Calculated properties

The reaction [CH3S]* + Hf(NMe2)4 → NMe2* + [CH3S]Hf(NMe2)3 (Hf(NMe2)4 = tetrakis(dimethylamido)hafnium) at a full inhibitor layer of methanethiol (bound by MeSH → CH3S* + ½ H2; 6.1 per nm²) on Cu (111), bare (1.48 nm² cell, gas at 10 Pa) was studied in transition-state theory on r2SCAN+rVV10 (remark: not checked against measurements; a lower path may exist; an unconfirmed saddle; with estimated vibrations), where its log10 of the first-order pre-exponential factor for reaction of the adsorbed species in s⁻¹ at 250 °C equals 9.9 and its log10 of the first-order rate constant for reaction of the adsorbed species, in s⁻¹, at 250 °C equals -11.4.

Within r2SCAN+rVV10//rev-vdW-DF2, the reaction Ti(N(CH3)2)Cl* → Ti(N(CH3)2)* + Cl* on Si-terminated C49-TiSi2(021) (axes a < c < b) (remark: this method puts whole depositions too far uphill) is found to have a ΔrE for separately adsorbed species of 0.25 eV.

Within DFT-PBEsol, wurtzite-type AlN with dysprosium substituted on 25% of the cation sites (stress-free, one quasi-random Al36Dy12N48 cell, single domain) (remark: the same calculation in r2SCAN+rVV10 missed its lab check) is found to have a piezoelectric coefficient d33 of 13.5 pm/V, a piezoelectric coefficient d31 of -5.8 pm/V, a piezoelectric coefficient d15 of -5.1 pm/V and a d33,f piezo coefficient of a clamped thin film (c-axis direction) of 7.91 pm/V.

the third intermediate in the aqueous cleavage of the Si-N bond of Si(NHSiH3)2(NH2)-NHSiH3 (a cluster model of silicon nitride) by HF2⁻ (3 further explicit waters, etchant at 1 mol/L, associative path; at this point: adduct) was studied in B3LYP-D4/C-PCM, where its Si–N_LG distance (LG: leaving group) equals 2.043 angstrom, its new Si–F bond length equals 1.735 angstrom and its angle subtended at the central atom by the added group and the leaving group equals 179 deg.

Within PBEsol ΔSCF on r2SCAN geometries, arsenic at the silicon position adjacent to boron at the carbon position (AsSi–BC) in 4H-carborundum (space group #186) (4H polytype, charge 0, on the C site with 4 Si at 1.89 Å and the Si site with 4 C at 1.89 to 1.90 Å, atom: C with 3 Si at 1.88 to 1.90 Å and 1 As at 1.94 Å, 1.9 Å from the defect) (remark: such values missed their lab check) is found to have a C 1s binding energy shift with respect to the corresponding site in the pristine bulk of 0.48 eV and a C 1s XPS chemical shift vs. the mean of all carbon sites in the defect-free crystal of 0.51 eV.

Within harmonic transition-state theory on RPBE//rev-vdW-DF2, RhCl(CO)2* → Rh(CO)2* + Cl* on Rh(111) precovered with 9.9 O/nm² (1.01 nm² cell) (remark: the layer rearranges into a higher form than its reference, and a lower one may exist; the search may have missed a lower arrangement of the layer) is found to have a log10 k_fwd (s⁻¹) at 200 °C of 5.3, a log10 k_fwd (s⁻¹) at 300 °C of 6.7, a log10 k_fwd (s⁻¹) at 400 °C of 7.6, a log10 of the reverse rate coefficient in s⁻¹ per surface site at 300 °C, for unit coverages of the reacting species of 10.0 and a log₁₀ of the reaction probability per gas-surface collision at 300 °C, without blocking by the layer of -8.5.

Within LAK on r2SCAN geometries, an O atom (bonded to 1 Ga and 3 Zn; 2.95 Å from the defect) at an O vacancy holding one H (charge +1; as H on metal; the missing O was bonded to 1 In, 1 Ga and 2 Zn; nearest metals Zn at 1.6 Å, In at 2.2 Å, Zn at 2.6 Å, Ga at 3.1 Å and In at 3.4 Å) in amorphous InGaZnO4 cooled from the melt at 270 K/ps (remark: such values missed their lab check; a learned potential made the glass; includes a lasting rearrangement of the glass; the sign means little, as η is near 1) is found to have a C_Q(¹⁷O) of 3.09 MHz.

An O atom (bonded to 1 Ga at 1.87 Å and 2 In at 2.07 to 2.15 Å; 1.3 Å into the amorphous InGaZnO4 from the interface) in a stack of amorphous Al2O3 on amorphous InGaZnO4 was studied in DFT-HSE06 (remark: one small model of the interface), where its ground-state O partial charge from intrinsic atomic orbitals equals -0.83 e.

The reaction Ru(C5H5)* + H2 → RuH* + CpH on hydroxylated monoclinic ZrO2(-111), with 4.5 bridging OH per nm², carrying the product of O-H* + RuCp2 → O-Ru(C5H5)* + CpH (1.33 nm² cell) was studied in r2SCAN+rVV10 (remark: the precursor's own reaction is doubtful), where its r(Ru–H) for the bond formed, product structure equals 1.59 angstrom.

Within optB88-vdW//r2SCAN+rVV10, the reaction MoO2Cl2 → MoO2Cl* + Cl* at a full inhibitor layer of 1,3-dimethylimidazol-2-ylidene (bound by IMe → C5H7N2* + ½ H2; 2.6 per nm²), less one molecule per cell, on Mo (110), bare (1.54 nm² cell) (remark: not checked against measurements; a structure isn't fully relaxed; from a constrained structure, not a true saddle; its electronic state is in doubt) is found to have an energy of the transition state with respect to the separated reactants of -3.96 eV and a surface reaction barrier starting from the adsorbed state of 0.81 eV.

Within r2SCAN+rVV10 on rescaled r2SCAN geometries, a neutral nitrogen vacancy (Vac_N) in vanadium(III) nitride (space group #187) (removed N referred to the pure element) (remark: not checked against measurements) is found to have a formation energy of 4.07 eV.

the gas-phase reaction SiH2Cl2 → SiCl2 + H2 was studied in RPBE//PBE0-D3(BJ) (remark: the same calculation in ωB97M-V missed its lab check on main-group barriers), where its activation enthalpy at 298 K (one step) equals 271.7 kJ/mol.

Within DFT (LDA), La-doped ferroelectric ZrO2 (Pca21, 6.25% cation substitution, 1.56% of O sites vacant for charge compensation) with dopants filling adjacent (001) cation planes one after another (stress-free, Zr30La2O63 cell, uniform polarization reversal through the tetragonal structure) (remark: not checked against measurements) is found to have an activation barrier for ferroelectric switching of 43.1 meV per formula unit, an energy of the switched state referenced to the as-built state, dopants staying on the same sites of 36.9 meV per formula unit and a half of the polarisation reversal 2P_s along the c-axis of 53.1 μC/cm².

Within RPBE//r2SCAN+rVV10, the reaction SiCl2(g) + H* → SiHCl2* (insertion in a surface bond) at a surface Si atom on H-covered Si(001)-2×1 (2.36 nm² cell) (remark: not checked against measurements) is found to have an adsorption energy of the reactant before it reacts (negative values mean binding) of 0.28 eV and an E(product) − E(separated reactants) of -1.07 eV.

Within r2SCAN with HSE06 band edges, an interstitial titanium atom (Ti_i) in tetraboron carbide (space group #8) (remark: a lower state may be missing; such peaks were too low in GaN) is found to have a photoluminescence peak energy for radiative recombination of a valence-band hole with the defect in charge state 0 of 1.34 eV.

Within DFT-r2SCAN, an O atom (bonded to 1 In and 3 Zn; 2.85 Å from the defect) at interstitial H (charge +1; as a hydroxyl; nearest metals Zn at 2.3 Å, In at 2.7 Å, Zn at 2.7 Å, Zn at 2.8 Å and In at 2.8 Å) in amorphous indium-zinc oxide (1:3 In:Zn) (remark: such values missed their lab check; a learned potential made the glass) is found to have a C_Q(¹⁷O) of -3.46 MHz and an electric field gradient asymmetry parameter of 0.05.

Within ωB97X-D3(BJ), the product complex of the gas-phase ligand exchange Si(CH3)4 + BH3 → SiH(CH3)3 + BH2CH3 (singlet) is found to have a Si–C separation for the bond that undergoes scission in the reaction of 3.39 angstrom, a Mayer bond order of the reaction's scissile Si–C bond of 0.00, a B–H separation for the bond that undergoes scission in the reaction of 1.31 angstrom, a Mayer bond order of the reaction's scissile B–H bond of 0.41, a Si–H distance (bond formed in the reaction) of 1.61 angstrom and a MBO(Si–H) for the bond formed during the reaction of 0.52.

Within DD-RSH-CAM, W on Ge's site in diamond-cubic Ge (space group Fd-3m) (remark: a charge may not be stable; a further charge may be stable; this method missed its lab check) is found to have a highest stable defect charge state of 0.00 e and a lowest stable charge state of -1 e.

Within r2SCAN+rVV10, the ligand transfer F* + Hacac → acac* + HF, which hands acac to the added Al atom (originally bonded to 5 F) on α-AlF3(01-12) with one added AlF3 unit (1.92 nm² cell) (remark: not checked against measurements) is found to have a ΔE_ads before reaction (negative if bound) of -2.33 eV, an E_rxn, isolated reactants to isolated products of -0.65 eV, a reaction energy with products still adsorbed, relative to the separated reactants of -1.54 eV, a desorption energy of the gaseous reaction product of 0.89 eV and an E_rxn for the most stable form of the surface found, isolated reactants to isolated products of -0.80 eV.

Cr on Mg's site in MgO (space group Fm-3m) (charge +1, 3 unpaired electrons, no free-carrier scattering, 1e20 defects/cm³) was studied in HSE06 (partly with r2SCAN force constants) + T-matrix and Boltzmann transport (remark: the same calculation in r2SCAN missed its lab check on dopants that give free carriers; the defect's scattering is probably a little low; leaves out scattering by the defect's spin or reorientation), where its defect contribution to the mean phonon scattering rate at 2 THz equals 0.11 ns⁻¹, its defect contribution to the mean phonon scattering rate at 3 THz equals 0.51 ns⁻¹, its defect contribution to the mean phonon scattering rate at 4 THz equals 1.8 ns⁻¹, its defect contribution to the mean phonon scattering rate at 6 THz equals 20 ns⁻¹, its defect contribution to the mean phonon scattering rate at 8 THz equals 55 ns⁻¹ and its defect contribution to the mean phonon scattering rate at 12 THz equals 74 ns⁻¹.

Within harmonic transition-state theory on RPBE//rev-vdW-DF2, the reaction Co(CO)2(NO)* → Co(CO)(NO)* + CO* on Co/Si-terminated CoSi(100) is found to have a log10 k_fwd (s⁻¹) at 200 °C of 12.1, a log10 k_fwd (s⁻¹) at 300 °C of 12.2, a log10 k_fwd (s⁻¹) at 400 °C of 12.3 and a log10 of the reverse rate coefficient in s⁻¹ per surface site at 300 °C, for unit coverages of the reacting species of 7.2.

A Ga atom (bonded to 5 O; 3.73 Å from the defect) at an O vacancy holding one H (charge -1; as H on metal; the missing O was bonded to 3 Ga; nearest metals Ga at 1.6 Å, Ga at 1.6 Å, Ga at 2.1 Å, Ga at 3.3 Å and Ga at 3.4 Å) in amorphous Ga2O3 was studied in DFT-r2SCAN (remark: such values missed their lab check; a learned potential made the glass; metals trap two of the electrons, and in HSE06 such forms are almost never as stable as charge +1; the sign means little, as η is near 1), where its C_Q (e²qQ/h) of ⁷¹Ga equals -29.6 MHz and its electric field gradient asymmetry parameter equals 0.91.

An O atom (bonded to 2 In, 1 Ga and 1 Zn at 1.95 to 2.34 Å) in amorphous oxide with a metal composition of In:Ga:Zn = 5:1:3 (defect-free, quenched sample 4) was studied in DFT-r2SCAN (remark: such values missed their lab check; a learned potential made the glass), where its C_Q(¹⁷O) equals -2.02 MHz and its electric field gradient asymmetry parameter equals 0.40.

Within PBE0-D3(BJ)//ωB97X-D3(BJ), the gas-phase ion-pair formation e⁻ + Mo(NtBu)F → MoF⁻ + NtBu⁺ (rearranged) + e⁻ (remark: not checked against measurements; a ground state's spin is unsure) is found to have a thermodynamic energy threshold E_thr at 0 K of 9.95 eV.

gaseous InH2(SMe) (name: dihydrido(methanethiolato)indium) was studied in ωB97X-D3(BJ), where its Hirshfeld partial charge on indium equals 0.46 e, its Hirshfeld net atomic charge of each hydrogen atom bonded only to the central indium atom equals -0.13 e and its Hirshfeld charge on the methanethiolato ligand equals -0.20 e.

Within scalar-relativistic LDA, an isolated pair of neutral Ti and Nb atoms (lowest electronic state found, relative to the separate atoms) (remark: not checked against measurements) is found to have an interaction potential at an internuclear distance of 2 Å of -5.260 eV.

Within DD-r2SCAN, Pd on Si's site in α-quartz SiO2 (space group P3221) (net spin 1 μB at charge -1 and 0 μB at charge -2, in a metastable form at charge -1) (remark: a lower state was found) is found to have a transition level ε(−1/−2) measured from the VBM of 6.57 eV and a transition level ε(−1/−2) measured down from the CBM of 4.01 eV.

Within DFT-PBEsol, wurtzite-type AlN with gallium substituted on 50% of the cation sites (stress-free, one quasi-random Al24Ga24N48 cell, uniform polarization reversal through the layered hexagonal structure) (remark: not checked against measurements) is found to have an activation barrier for ferroelectric switching of 364.3 meV per formula unit and an energy of the switched state referenced to the as-built state, dopants staying on the same sites of 0.0 meV per formula unit.

β-Ga2O3 (space group C2/m) doped with 3.2×10²¹ cm⁻³ Mo (8.33% substitution on the Ga sublattice) (periodic array of neutral dopants, site beside 6 O, at the undoped r2SCAN lattice, no spin-orbit coupling) was studied in DFT-r2SCAN (remark: not checked against measurements; one dopant per cell can't show mixed charge states), where its number of itinerant carriers in the host bands per dopant equals 0.00.

SiH2I2* on Si-terminated t-WSi2(112) was studied in RPBE//rev-vdW-DF2 (remark: the same calculation in rev-vdW-DF2 missed its lab check), where its adsorption energy ΔE_ads (exothermic negative) equals 0.18 eV and its E_form (ref. HI(g), SiH4(g), H2(g)) equals -1.04 eV.

The reaction Hf(NMe2)4 → Hf(NMe2)3* + NMe2* (Hf(NMe2)4 = tetrakis(dimethylamido)hafnium) at a full inhibitor layer of ethanol (bound by EtOH + OH* → C2H5O* + H2O; 5.6 per nm²) on Cu2O(100) with 5.6 bridging OH per nm² (a model of copper's native oxide) (1.43 nm² cell, gas at 10 Pa) was studied in transition-state theory on rev-vdW-DF2//r2SCAN+rVV10 (remark: not checked against measurements; a surface atom is drawn up, over an unknown barrier; from a constrained structure, not a true saddle; the final products' energy is unknown; with estimated vibrations), where its log10 of the net rate per site in s⁻¹ at 150 °C, for this reaction in the absence of competing ones equals -52.6, its log10 of the net rate per site in s⁻¹ at 250 °C, for this reaction in the absence of competing ones equals -43.6 and its log10 of the net rate per site in s⁻¹ at 350 °C, for this reaction in the absence of competing ones equals -37.4.

Within CCSD(T)//ωB97X-D3(BJ), the gas-phase ion-pair formation e⁻ + InCl3(OH2) → InCl3⁻ + H2O⁺ + e⁻ (remark: not checked against measurements) is found to have a thermodynamic energy threshold E_thr at 0 K of 10.94 eV.